First-principles data

Calculations on tellurium on the phosphorus site (Te_P) in titanium nickel phosphide (TiNi4P2) [#136] (1 out of 8) with PBEsol yield an average DOS within approximately ±0.4 eV of the Fermi level of 0.753 states/eV per atom.